{"compound": "pair of neutral Ar and Re atoms in vacuum", "system": "lowest electronic state found, classical scattering, repulsive part of the potential, vs. center-of-mass energy", "method": "scalar-relativistic ωB97M-V", "remark": "not checked against measurements", "transport cross section at 100 eV [Å²]": 4.27, "transport cross section at 300 eV [Å²]": 2.63, "transport cross section at 1000 eV [Å²]": 1.42, "transport cross section at 3000 eV [Å²]": 0.733}
{"compound": "baddeleyite-type hafnium oxide", "system": "pair made of an oxygen vacancy and a magnesium atom occupying a hafnium lattice site (VO–MgHf), charge -1, spin 1/2, on the O site with 3 Hf at a mean 2.08 Å, about C1 symmetry, nucleus: O with 2 Hf at 1.98 to 2.07 Å and 1 Mg at 2.03 Å, 3.94 Å from the atom with the most spin", "method": "r2SCAN on HSE06 geometries", "remark": "in a test radical the isotropic part was over 25% off the all-electron value", "isotropic part of the ¹⁷O hyperfine tensor [MHz]": -9.64, "¹⁷O axial hyperfine parameter b with A∥ = a + 2b [MHz]": -1.33}
{"compound": "the gas-phase reaction InMe2(OAc) → InMe2 + OAc", "method": "a collision-limit estimate on ωB97M-V//PBE0-D3(BJ)", "remark": "not checked against measurements", "upper bound on log10(k∞/s⁻¹) at 200 °C": -30.9, "upper bound on log10(k∞/s⁻¹) at 300 °C": -22.2, "upper bound on log10(k∞/s⁻¹) at 400 °C": -16.0}
{"compound": "one F atom replacing one O atom in amorphous In-Ga-Zn oxide (In:Ga:Zn atomic ratio 2:1:2)", "method": "r²SCAN", "remark": "a learned potential made the glass; not checked against measurements; the sites that gave a value needn't be typical", "site-to-site standard deviation of the oxygen vacancy filling energy (from ½F2, charge 0 → +1, E_F at the conduction band minimum) [eV]": 0.37}
{"compound": "transition state of the gas-phase reaction MoOF4 + SiH(OSiH3)3 → MoH(OSi(OSiH3)3)F4", "system": "singlet path; second reactant: a molecular model of a hydride; surface modeled: silica", "method": "ωB97X-D3(BJ)", "distance between the Si and H atoms of the bond being broken [angstrom]": 1.72, "bond order (Mayer) of the Si–H bond undergoing cleavage": 0.36, "length of the forming Mo–H bond [angstrom]": 1.80, "Mayer's bond order for the nascent molybdenum-hydrogen bond": 0.57, "length of the forming Si–O bond [angstrom]": 1.94, "Mayer's bond order for the nascent silicon-oxygen bond": 0.53}
{"compound": "Ga2O3 in the amorphous phase", "system": "O atom (bonded to 3 Ga; 3.14 Å from the defect) at an O vacancy holding one H (charge -1; as H on metal; the missing O was bonded to 3 Ga; nearest metals Ga at 1.7 Å, Ga at 1.9 Å, Ga at 2.3 Å, Ga at 3.4 Å and Ga at 3.6 Å)", "method": "r²SCAN", "remark": "not checked against measurements; a learned potential made the glass; metals trap two of the electrons, and in HSE06 such forms are almost never as stable as charge +1; without the cell's charged background, about 0.2 eV higher per unit of positive charge; with the core hole its sign may differ", "O 1s BE shift (initial state only) vs. mean O BE of the defect-free film [eV]": 0.40, "O 1s binding energy shift without final-state effects, relative to the same atom in the absence of the defect [eV]": -0.20}
{"compound": "the gas-phase dissociation HfCl3(NMe2) → HfCl2(NMe2) + Cl", "method": "PBE0-D3(BJ)//ωB97X-D3(BJ)", "remark": "not checked against measurements", "energy required to break the bond at T = 0 K [eV]": 5.24}
{"compound": "the aqueous reaction H2O2 + Ti(OH)3(NH2) → NH3 + Ti(OH)3(OOH)", "system": "undissociated molecules at 1 mol/L in pure water, no explicit solvent", "method": "ωB97M-V/C-PCM//B3LYP-D4", "remark": "checked against only a few measurements", "Gibbs free energy of reaction at 25 °C [kJ mol⁻¹]": -28.2}
{"compound": "organosilicate glass (SiCOH) with one methyl group to each Si (modelled as Si22C22O33H66)", "system": "reaction Si-CH3 + NH3 → Si-NH2 + CH4 of one molecule with one Si-CH3 bond, at one 1.84 Å bond picked for a low transition state, with the attacked Si bonded to 3 O and 1 C, and the leaving C to 3 H and 1 Si at angles of 110°, 111° and 113° to the bond", "method": "r2SCAN+rVV10", "remark": "barely checked against measurements; the glass is a bond-switching model; probably about 0.2 eV too low, to judge by coupled cluster on molecules", "transition state energy E_TS (referenced to the free gas and pristine glass) [eV]": 1.93, "E_TS − E(lowest state of the molecule beside the bond) [eV]": 2.09}
{"compound": "the gas-phase dissociative electron attachment e⁻ + Mo(NtBu)2(NMe2) → Mo(NtBu)2⁻ + NMe2", "method": "r2SCAN-D4//ωB97X-D3(BJ)", "remark": "not checked against measurements", "thermodynamic threshold energy at 0 K [eV]": 2.24}
{"compound": "aqueous half-reaction [CeCl(H2O)7]³⁺ + e⁻ ⇌ [CeCl(H2O)7]²⁺", "method": "PBE0-D3(BJ)/SMD//B3LYP-D4 with 12 explicit outer waters", "remark": "the method's mean absolute error on like measurements is 0.19 V", "standard reduction potential E° versus the standard hydrogen electrode [V]": 2.03}
{"compound": "RuO(hfac)(a) → RuO(a) + hfac(a) on the ruthenium (0001) surface", "system": "hfac: hexafluoroacetylacetonate", "method": "rev-vdW-DF2", "remark": "this method missed its lab check", "forward activation barrier from the adsorbed reactant [eV]": 0.71}
{"compound": "GaN", "space_group": "F-43m", "system": "slip by 1/2[1-10] on (111), in the glide set", "method": "PBEsol on r2SCAN geometries", "remark": "not checked against measurements", "unstable SFE with both in-plane and out-of-plane relaxation [mJ/m²]": 1775}
{"compound": "clean Ru(0001) vs. amorphous Al2O3 with 7.2 OH/nm²", "system": "initial uptake of bis(ethylcyclopentadienyl)ruthenium after the inhibitor 3-hexyne (100 Pa; a full layer wherever it stays), 10 Pa precursor partial pressure", "method": "transition-state theory on r2SCAN+rVV10 (no better than guessing on published processes)", "remark": "this method missed its lab check on sticking probabilities; first steps on ideal surfaces, not a film's selectivity; one patch of a glass that a learned potential made; the slab has a lower form; this approach missed its lab check on selectivity; uptake on Ru(0001) is rough", "log10 of the ratio of the uptake rate on Ru(0001) to that on Al2O3 at 150 °C": 1.0, "log10 of the ratio of the uptake rate on Ru(0001) to that on Al2O3 at 250 °C": 0.8, "log10 of the ratio of the uptake rate on Ru(0001) to that on Al2O3 at 350 °C": 0.9}
{"compound": "gaseous MoSCl3⁻", "system": "triplet, anion of: trichlorosulfidomolybdenum", "method": "ωB97M-V//ωB97X-D3(BJ)", "remark": "the singlet is spin-contaminated, so the true gap is probably about twice this", "singlet energy relative to the triplet (without ZPE) [eV]": 0.31}
{"compound": "gas-phase oxidative-addition pathway from Co(CO)3 + SiH4 to CoH(SiH3)(CO)3", "method": "collision-limit rate theory on PBE0-D3(BJ)//ωB97X-D3(BJ)", "remark": "the same calculation in ωB97M-V missed its lab check on rates; no saddle was found, and the real rate may be far lower; one step's saddle wasn't found in DFT; may be far slower at low pressure; the bond is only partly broken in the product", "common logarithm of an upper bound on the second-order rate coefficient in cm³ molecule⁻¹ s⁻¹ at 100 °C in the infinite-pressure limit": -9.4, "common logarithm of an upper bound on the second-order rate coefficient in cm³ molecule⁻¹ s⁻¹ at 200 °C in the infinite-pressure limit": -9.3, "common logarithm of an upper bound on the second-order rate coefficient in cm³ molecule⁻¹ s⁻¹ at 300 °C in the infinite-pressure limit": -9.3, "common logarithm of an upper bound on the second-order rate coefficient in cm³ molecule⁻¹ s⁻¹ at 400 °C in the infinite-pressure limit": -9.3}
{"compound": "vapor-phase elimination of atomic O from NbO(NH2)3 to give Nb(NH2)3", "method": "PBE0-D3(BJ)//ωB97X-D3(BJ)", "remark": "not checked against measurements; a structure keeps a stray imaginary mode", "energy required to break the bond at T = 0 K [eV]": 7.72}
{"compound": "initially bare Pd(111), after adsorbing 5.1 H per nm²", "system": "reaction 1/2 H2(g) → H(surface), 0.79 nm² cell", "method": "r2SCAN+rVV10", "remark": "this method missed its lab check; its electronic state is in doubt; r2SCAN+rVV10's magnetism here may be an artefact", "mean differential reaction energy over the range from zero to this coverage [eV]": -0.63, "mean energy change of the reaction on going from 3.8 nm⁻² to this coverage [eV]": -0.63}
{"compound": "the gas-phase reaction ZrCl4(NMe3) → ZrCl4 + NMe3", "method": "PBE0-D3(BJ)", "Zr-N bond length to the leaving ligand in the reactant [angstrom]": 2.501, "total Mayer-Wiberg bond order to the leaving ligand": 0.28, "inverse compliance constant of the breaking bond [N/m]": 67, "q_Bader(LG), reactant (LG = leaving group) [e]": 0.07, "unrelaxed electronic dissociation energy [kJ mol⁻¹]": 147}
{"compound": "P4mm BaTiO3(001) ferroelectric capacitor with RuO2-terminated SrRuO3(001) top and bottom electrodes in short circuit", "system": "17 cation planes thick, ending in BaO, cubic perovskite SrRuO3 strained to fit the film, abrupt single-domain model, with Ca in place of all the outermost cations at its top interface, polarized away from the top interface, at the interface that the polarization points away from", "method": "r2SCAN+rVV10", "remark": "not checked against measurements", "interfacial O–Ru contact density (O in the film, Ru in the electrode) [per nm²]": 6.4, "shortest O(film)–Ru(electrode) distance [angstrom]": 1.90, "mean contact distance between the film's oxygen and the electrode's ruthenium atoms [angstrom]": 1.90, "interfacial Ca–O contact density (Ca in the film, O in the electrode) [per nm²]": 25.4, "shortest Ca(film)–O(electrode) distance [angstrom]": 2.83, "mean contact distance between the film's calcium and the electrode's oxygen atoms [angstrom]": 2.83}
{"compound": "a-In–Ga–Zn–O with cation ratio In:Ga:Zn = 1:4:1", "system": "O atom (bonded to 1 In and 2 Ga; to 1 In and 3 Ga without the defect; 3.74 Å from the defect) at interstitial H (charge -1; as a hydroxyl; nearest metals Ga at 2.4 Å, Ga at 2.4 Å, Ga at 2.4 Å, Ga at 2.5 Å and Ga at 2.8 Å)", "method": "r²SCAN", "remark": "such values missed their lab check; a learned potential made the glass; it may ionize in a larger cell; metals trap two of the electrons, and in HSE06 such forms are almost never as stable as charge +1", "¹⁷O quadrupolar coupling constant C_Q [MHz]": 4.29, "electric field gradient asymmetry parameter": 0.69}
{"compound": "Si3H8 adsorbed on the Si-terminated TaSi2(10-12) surface pre-covered by 6.5 I nm⁻²", "system": "supercell area of 1.53 nm²", "method": "RPBE//rev-vdW-DF2", "remark": "the search may have missed a lower arrangement of the layer; a rough estimate, and no saddle", "E_pen through the adlayer (relative to the gas phase) [eV]": 3.26}
{"compound": "aqueous-phase conversion of [Bi(H2O)8]³⁺ to [Bi(C4H4O6)(H2O)5]⁺ by uptake of C4H4O6²⁻ and loss of 3 H2O", "system": "ligand, in any protonation state: L-tartrate", "method": "ωB97M-V/SMD//B3LYP-D4 with 12 explicit outer waters", "remark": "this method missed its lab check; the method's mean absolute error on like measurements is 1.8 log units", "log K for binding at 25 °C": 7.9, "standard molar Gibbs energy of reaction at 25 °C [kJ mol⁻¹]": -44.8}
{"compound": "m-ZrO2(-111) hydroxylated with 4.5 bridging OH nm⁻²", "system": "reaction O-H* + Hf(NMe2)4 → O-Hf(NMe2)3* + HNMe2 (Hf(NMe2)4 = tetrakis(dimethylamido)hafnium) at a full inhibitor layer of butanethiol (bound by BuSH + OH* → C4H9S* + H2O; 3.0 per nm²), 1.33 nm² supercell, gas pressure 10 Pa", "method": "transition-state theory on rev-vdW-DF2//r2SCAN+rVV10", "remark": "not checked against measurements; with estimated vibrations", "log10 of the forward rate constant from the adsorbed state (s⁻¹) at 250 °C": -7.5}